DFT results

Ga3Al2Sb5 [C2] by TPSS → directionally averaged hole effective mass (harmonic mean) 0.103 m0
Hf2GeSiO8 [C2] by GGA-PBE (remark: doubtful) → directionally averaged hole effective mass (harmonic mean) 2.448 m0
Sr2ZrTiO6 [Pmm2], at 6 GPa by r²SCAN (remark: doubtful) → directionally averaged hole effective mass (harmonic mean) 1.311 m0
ZrPN3 [Amm2] by GLLB-SC (remark: doubtful) → directionally averaged hole effective mass (harmonic mean) 0.925 m0
BAl5N5P [P3m1], +1.6% uniaxial strain along [0001] by LDA → directionally averaged hole effective mass (harmonic mean) 0.396 m0, elastic strain energy 2.777 meV atom⁻¹, tension-positive uniaxial stress 5.683 GPa
YNbO4 [P2_1] by optB86b-vdW → directionally averaged hole effective mass (harmonic mean) 1.773 m0
GeZrO4 [Pmmn] by WC → directionally averaged hole effective mass (harmonic mean) 1.456 m0
SnSiO4 [R-3m] by r2SCAN+rVV10 (remark: doubtful) → directionally averaged hole effective mass (harmonic mean) 3.701 m0
Cu2InAlO4 [C2/m], +1% uniaxial strain along [100] by GGA-PBE (remark: doubtful) → directionally averaged hole effective mass (harmonic mean) 3.042 m0
Sc2GaN3 [I4/mmm] by GGA-PBE → directionally averaged hole effective mass (harmonic mean) 0.351 m0
Ga3PAs2 [P6_3mc] by LAK → directionally averaged hole effective mass (harmonic mean) 0.222 m0
Pb2HfSnO6 [P4mm] by RPBE → directionally averaged hole effective mass (harmonic mean) 0.972 m0